DFT results

crystal & system & functional & remark & result \\
\hline
GaN(000-1) surface with hydrogen adatoms & reaction AlCH3(g) + H* → AlH(CH3)* (insertion in a surface bond) at a surface N atom, 0.75 ML H coverage, 1.05 nm² surface cell & r2SCAN+rVV10 & - & zero-point correction to the activation barrier (from the adsorbed state) -0.18 eV; zero-point correction to the transition-state energy (relative to the separated reactants) -0.10 eV; zero-point correction to the adsorption energy before reaction 0.07 eV; zero-point correction to the reaction energy (from the separated reactants to the product) -0.01 eV \\
chlorinated α-Al₂O₃(0001) with surface densities of 5.1 nm⁻² terminal Cl and 5.1 nm⁻² bridging OH & reaction O-H* + SiCl4 → O-SiCl3* + HCl (first ligand exchange), in-plane supercell area of 1.37 nm² & r2SCAN+rVV10 & - & zero-point correction to the activation barrier (from the adsorbed state) 0.00 eV; zero-point correction to the transition-state energy (relative to the separated reactants) 0.01 eV; zero-point correction to the adsorption energy before reaction 0.01 eV; zero-point correction to the reaction energy (from the separated reactants to the separated products) -0.13 eV \\
Ge(001)-(2×1):H surface, apart from the reacting sites & reaction SiHCl3(g) → SiCl3* + H* (dissociative adsorption; SiCl3 goes to the Sn atom and H to the Ge atom) at the two atoms of one dimer (bare Ge and bare Sn), A = 2.56 nm² per surface cell & r2SCAN+rVV10 & - & zero-point correction to the activation barrier (from the adsorbed state) -0.06 eV; zero-point correction to the transition-state energy (relative to the separated reactants) -0.06 eV; zero-point correction to the adsorption energy before reaction 0.01 eV; zero-point correction to the reaction energy (from the separated reactants to the product) -0.01 eV \\
hydroxylated monoclinic HfO2(-111), with 2.3 terminal OH, 2.3 bridging OH and 2.3 H2O per nm² & reaction O-H* + MoO2Cl2 → O-MoO2Cl* + HCl (first ligand exchange), 1.31 nm² cell & r2SCAN+rVV10 & other bonds change too; the saddle covers only part of the step & zero-point correction to the activation barrier (from the adsorbed state) -0.05 eV; zero-point correction to the transition-state energy (relative to the separated reactants) -0.01 eV \\
Ta(110) with its terrace covered by 3.3 F per nm² & etch step *TaOF + *F → TaOF2(g) (the Ta is an adatom, and takes F from the terrace), surface area of 1.23 nm² per cell & r2SCAN+rVV10 & - & zero-point correction to the activation barrier -0.03 eV \\
clean InP(111)A-2×2 & reaction Ga(CH3)3(g) → Ga(CH3)2* + CH3* (dissociative adsorption; Ga(CH3)2 goes to the P atom and CH3 to the In atom) at two bonded surface atoms (bare In and bare P), 1.80 nm² cell & r2SCAN+rVV10 & - & zero-point correction to the activation barrier (from the adsorbed state) 0.02 eV; zero-point correction to the transition-state energy (relative to the separated reactants) 0.05 eV; zero-point correction to the adsorption energy before reaction 0.03 eV; zero-point correction to the reaction energy (from the separated reactants to the product) 0.05 eV \\
clean Co(0001) & reaction BCl3 → BCl2* + Cl* (dissociative adsorption), A = 0.84 nm² per surface cell & r2SCAN+rVV10 & - & zero-point correction to the activation barrier (from the adsorbed state) -0.01 eV; zero-point correction to the transition-state energy (relative to the separated reactants) -0.03 eV; zero-point correction to the adsorption energy before reaction -0.02 eV; zero-point correction to the reaction energy (from the separated reactants to the product) -0.02 eV \\
clean Ir(111) & reaction WF6 → WF5* + F* (dissociative adsorption), A = 1.02 nm² per surface cell & r2SCAN+rVV10 & the saddle may be that of another motion & zero-point correction to the activation barrier (from the adsorbed state) -0.01 eV; zero-point correction to the transition-state energy (relative to the separated reactants) -0.01 eV \\
α-cristobalite SiO2(101) with 4.9 single silanols per nm² & reaction O-H* + Si(OMe)4 + NH3 → O-Si(OMe)3* + MeOH + NH3 (first ligand exchange), 1.63 nm² cell & r2SCAN+rVV10 & - & zero-point correction to the activation barrier (from the adsorbed state) -0.03 eV; zero-point correction to the transition-state energy (relative to the separated reactants) 0.07 eV; zero-point correction to the co-adsorption energy of both molecules before reaction 0.10 eV; zero-point correction to the reaction energy (from the separated reactants to the separated products) -0.03 eV \\
Ru(10-10) with its terrace covered by 1.1 Cl per nm² & etch step *RuOCl + *Cl → RuOCl2(g) (the Ru is an adatom, and takes Cl from the terrace), surface area of 0.92 nm² per cell & r2SCAN+rVV10 & r2SCAN+rVV10's magnetism here may be an artefact & zero-point correction to the activation barrier -0.01 eV \\
otherwise unpassivated AlN(10-10) surface & reaction SiH4(g) + NH2* → NH(SiH3)* + H2(g) (exchange with a surface group; the two bonds swap partners) at a surface Al atom, H adsorbed on a neighbouring N atom, 1.23 nm² slab cell & r2SCAN+rVV10 & other bonds change too & zero-point correction to the activation barrier (from the adsorbed state) -0.18 eV; zero-point correction to the transition-state energy (relative to the separated reactants) -0.04 eV; zero-point correction to the reaction energy (from the separated reactants to the separated products) -0.12 eV \\
Si(100)-2×1 with the dangling bond of every dimer atom saturated by one Cl & etch step (*Si)2(*SiCl)SnCl + Cl2(g) → (*Si)2SnCl2 + *SiCl2 (Cl2 breaking the Sn-Si dimer bond; Sn in place of the reacting Si atom), simulation cell of 1.18 nm² & r2SCAN+rVV10 & a state is metallic, and so sensitive to the k-mesh; its electronic state is in doubt & zero-point correction to the activation barrier (from the adsorbed state) -0.02 eV; zero-point correction to the transition-state energy (relative to the separated reactants) 0.00 eV \\
Ge(111), with one H on each top Ge atom & etch step (*Ge)Ge(OH)3 + HF(g) → *GeH + GeF(OH)3(g) (HF breaking the last Ge-Ge back bond), 1.25 nm² cell & r2SCAN+rVV10 & - & zero-point correction to the activation barrier (from the adsorbed state) -0.14 eV; zero-point correction to the transition-state energy (relative to the separated reactants) -0.03 eV; zero-point correction to the adsorption energy before reaction 0.11 eV; zero-point correction to the reaction energy (from the separated reactants to the separated products) -0.02 eV \\
β-Si₃N₄(0001) with surface densities of 6.0 NH₂/nm² and 6.0 NH/nm² & etch step (*N)2(*NH)Si(NH2) + HF(g) + HF(g) → (*N)(*NH)SiF(NH2) + *NH + HF(g) (HF breaking the Si-N back bond (to *N), with a second HF as the proton's relay), surface area of 1.50 nm² per cell & r2SCAN+rVV10 & the saddle covers only a later part of the step & zero-point correction to the activation barrier (from the adsorbed state) 0.06 eV; zero-point correction to the transition-state energy (relative to the separated reactants) 0.22 eV \\
bare cubic zinc-blende ZnS(110) & etch step ClF3(g) → ClF2 (on 1 S and 1 Zn) + F (on 1 Zn) (ClF3 breaking its Cl-F bond), surface area of 1.22 nm² per cell & r2SCAN+rVV10 & - & zero-point correction to the activation barrier (from the adsorbed state) -0.01 eV; zero-point correction to the transition-state energy (relative to the separated reactants) 0.00 eV; zero-point correction to the adsorption energy before reaction 0.01 eV; zero-point correction to the reaction energy (from the separated reactants to the product) -0.02 eV \\
clean (10-10) surface of InN & reaction GaCl3(g) → GaCl2* + Cl* (dissociative adsorption; GaCl2 goes to the In atom and Cl to the N atom) at two top atoms that face each other across a trough (bare In and bare N), A = 1.61 nm² per surface cell & r2SCAN+rVV10 & a carrier lies partly on the slab's underside & zero-point correction to the activation barrier (from the adsorbed state) -0.05 eV; zero-point correction to the transition-state energy (relative to the separated reactants) -0.01 eV; zero-point correction to the adsorption energy before reaction 0.03 eV; zero-point correction to the reaction energy (from the separated reactants to the product) 0.01 eV \\
W(110) with its terrace covered by 3.5 Br per nm² & etch step *WBr4 + *Br → WBr5(g) (the W is an adatom, and takes Br from the terrace), surface area of 1.13 nm² per cell & r2SCAN+rVV10 & a structure isn't fully relaxed; other bonds change too; the saddle may be that of another motion & zero-point correction to the activation barrier 0.00 eV \\
(010)-oriented β-Ga₂O₃ with a hydroxylated surface, 5.8 terminal and 5.8 bridge-bonded OH per nm² & reaction O-H* + AlCl3 → O-AlCl2* + HCl (first ligand exchange), A = 1.37 nm² per surface cell & r2SCAN+rVV10 & the saddle may be that of another motion & zero-point correction to the activation barrier (from an intermediate) -0.11 eV; zero-point correction to the transition-state energy (relative to the separated reactants) -0.08 eV \\
clean In₀.₅Ga₀.₅As(110) surface & etch step *Ga + *AsH2 + HBr(g) → *Ga-Br + AsH3(g) (HBr turning AsH2 into AsH3, with its Br going to Ga; once the site has reacted with 2 HBr), simulation cell of 1.46 nm² & r2SCAN+rVV10 & the alloy is an ordered stand-in & zero-point correction to the activation barrier (from the start of the path) -0.04 eV; zero-point correction to the transition-state energy (relative to the separated reactants) -0.04 eV; zero-point correction to the reaction energy (from the separated reactants to the separated products) 0.01 eV \\
H-terminated (111) face of diamond & reaction NH2(g) + H* → NH3(g) (abstraction by a radical) at a surface C atom, A = 0.88 nm² per surface cell & r2SCAN+rVV10 & - & zero-point correction to the activation barrier (from the adsorbed state) -0.08 eV; zero-point correction to the transition-state energy (relative to the separated reactants) -0.04 eV; zero-point correction to the adsorption energy before reaction 0.05 eV; zero-point correction to the reaction energy (from the separated reactants to the separated products) 0.07 eV \\
hydroxylated bixbyite Y₂O₃(111) with 3.1 bridging OH/nm² & reaction O-H* + ZnEt2 → O-ZnEt* + C2H6 (first ligand exchange), A = 1.94 nm² per surface cell & r2SCAN+rVV10 & - & zero-point correction to the activation barrier (from the adsorbed state) -0.12 eV; zero-point correction to the transition-state energy (relative to the separated reactants) -0.11 eV; zero-point correction to the adsorption energy before reaction 0.01 eV; zero-point correction to the reaction energy (from the separated reactants to the separated products) -0.01 eV \\
ScF₃(100) (5-fold-coordinated site) & ligand transfer F* + SiBr4 → Br* + SiFBr3, which hands Br to a top Sc atom (originally bonded to 5 F), surface area of 1.62 nm² per cell & r2SCAN+rVV10 & - & zero-point correction to the activation barrier (from the adsorbed state) 0.00 eV; zero-point correction to the transition-state energy (relative to the separated reactants) 0.01 eV; zero-point correction to the adsorption energy before reaction 0.03 eV; zero-point correction to the reaction energy (from the separated reactants to the separated products) 0.02 eV \\